Simulation summary

PBEsol run on VNi (P4/nmm), Co substituting for Ni (Co_Ni), 1 in every 16 substituted finished: substitutional energy = 0.07 eV